{"compound": "Na2BiCu4O8 (sodium bismuth copper oxide)", "space_group": "No. 14", "method": "r²SCAN", "magnetic moment [Bohr magnetons per atom]": 0.00}
{"compound": "BeZrTe (beryllium zirconium telluride)", "space_group": "No. 63", "method": "r2SCAN+rVV10", "volume [A^3/atom]": 20.4}
{"compound": "LuV2O6 (lutetium vanadium oxide)", "space_group": "No. 12", "method": "HSE06", "volume [A^3/atom]": 11.9}
{"compound": "NiGeAs", "space_group": "No. 31", "method": "r²SCAN", "magnetic moment [Bohr magnetons per atom]": 0.00}
{"compound": "Ag5Pb3Zn8In(AsO4)12", "space_group": "C2", "method": "HSE06", "calculated band gap with SOC [eV]": 1.25}
{"compound": "Be8(SeO5)(SeO4)7", "space_group": "No. 1", "method": "r²SCAN", "self-trapping energy E_ST of a hole [eV]": 1.41, "hole polaron level above the VBM [eV]": 2.92}
{"compound": "Al2GeO5", "space_group": "P-1", "system": "interstitial F", "method": "r2SCAN, against HSE06's band edges", "donor ionisation energy (E_C − E_D) [eV]": 3.55, "acceptor level above the VBM [eV]": 2.51, "ionization energy of the deepest defect level, measured from the nearer band edge [eV]": 2.51}
{"compound": "Nb2N3 (niobium nitride)", "space_group": "No. 115", "system": "(001)-oriented surface, slab: large", "method": "RPBE", "H adsorption energy (RPBE) [eV]": -1.02}
{"compound": "MgZr2N3 (magnesium zirconium nitride)", "space_group": "No. 71", "method": "r²SCAN", "ΔE_f [eV atom⁻¹]": -1.73}
{"compound": "Ag3TaO4", "space_group": "P4122", "method": "HSE06", "calculated band gap [eV]": 2.21}
{"compound": "DyTiFe11", "space_group": "Imm2", "method": "r²SCAN", "density [g/cm^3]": 7.86, "decomposition energy ΔE_d (compound minus competing phases) [meV atom⁻¹]": 24, "electronic DOS g(E_F) [per eV per atom]": 0.61, "lab value": "DyTiFe11 (ThMn12 type, I4/mmm): density 7.8598 g/cm³ (theoretical density from lattice constants)"}
{"compound": "Sc5Hf2Ta3Os10 intermetallic", "space_group": "No. 139", "system": "(001)-oriented surface", "method": "r²SCAN", "surface energy per unit area [J/m2]": 3.18}